[r2SCAN+rVV10] InBiTe (P21/m, #11): D_calc = 7.37 g/cm^3, decomposition energy (negative if stable) = 8 meV per atom, atomization energy per atom = 2.86 eV per atom
[r2SCAN+U] MoCrBa2O6 (I4/mmm, #139): site magnetic moment (max.) = 2.38 μ_B, magnetization = 0.00 T, E(lowest non-FM order) − E(FM) = -73 meV per magnetic atom
[r2SCAN] Be2CaN2(001) surface (I4/mcm, #140), differently terminated (remark: may be polar): surface energy σ = 2.12 J m⁻²
[r2SCAN+U] Cr3LiO8 (Pnnm, #58): mean atomic volume = 11.6 A^3/atom